First-principles data

| Formula | Method | Remark | Result |
|---|---|---|---|
| In_Te in free-standing monolayer 2H-MoTe2 | r2SCAN+rVV10 | not checked against measurements | neutral formation energy referenced to solid In and solid Te 2.38 eV |
| Ti_W + H adatom pair in a suspended 2H-WSe2 monolayer | r2SCAN+rVV10 | the same atoms are lower as another defect; not checked against measurements | formation energy when neutral (from hcp Ti, H2 gas and bcc W) -0.34 eV |